Compound  Symmetry  Case  Method  Result
GaCd2AgSe4  Cm  -  HSE06+D3  average volume per atom 25.8 A^3/atom
LuSb15Br48  Cm  -  HSE06+D3  enthalpy of formation -0.69 eV atom⁻¹
As2TeSe2  C2/m  -  an optimally tuned hybrid (PBE-based, with a spin-orbit correction)  theoretical energy difference ΔEg between the smallest direct and fundamental band gaps using the optimally tuned (OT) hybrid 0.11 eV
AlCd2AgS4  Pmn21  -  DD-RSH-CAM  theoretical DD-RSH-CAM band gap 3.31 eV
strontium aluminosilicate  P-3c1  -  DFT (r2SCAN)  magnetic moment 0.00 μB/atom
Sc3Se (110) surface  Pnma  -  DFT (r2SCAN)  specific surface energy 1.11 J/m2
inverse trirutile WV2O6  -  -  DFT (r2SCAN)  rigidity modulus 103 GPa; E 267 GPa
ScFe4Si2  Pnnm  (100) surface  DFT (r2SCAN)  work function 3.74 eV